DFT results

At the r2SCAN on r2SCAN+rVV10 geometries level, a surface F atom (bonded to Zr of the adsorbate; 0.3 Å below the adsorbate-free surface's top heavy atom) beside reacted ZrCl4 (split into Cl3FZr (with F from the slab, on F) and Cl (on Si)) on F–Si(100)(2×1) with one Si–F bond per dimer atom (adsorbate coverage of 0.85 per nm²) (remark: other products may be lower) shows a Bader charge on F in the ground state of -0.72 e and a Q_Bader of F (final state, incl. core-hole charge) of 0.00 e. According to r2SCAN on r2SCAN+rVV10 geometries, an F atom (in C4HF6; bonded to C; F-C 1.34 Å; one of 4 alike) of reacted hexafluorobutadiene (turned into C4HF6 (with H from the slab, on Ru)) on H/Ru(0001) (1 ML, fcc hollow) (adsorbate coverage of 0.99 per nm²) (remark: other products may be lower) has a Bader charge on F in the ground state of -0.67 e, a Q_Bader of F (final state, incl. core-hole charge) of 0.05 e, a screening electrons gained by the adsorbate with the core hole (Bader count, which overstates charge transfer) of 0.37 and a spread of the F 1s initial-state shifts across like atoms (highest minus lowest) of 0.41 eV.